formula, symmetry, case, functional, remark, "E_seg per Sn atom (bulk → relaxed cleavage surface, negative values weaken cohesion) [eV]", relative change in relaxed work of separation with respect to the pure crystal [%]
Cu, "Fm-3m, no. 225", "(111) cleavage with Sn replacing Cu atoms at the fracture plane, Sn coverage of the plane 18.09 atoms nm⁻² or 1 per primitive 1×1 cell, no net cell charge, cleavage through a 2.06 Å interlayer gap", RPBE on rescaled r²SCAN geometries, the same calculation in r2SCAN missed its lab check, -0.52, -63.6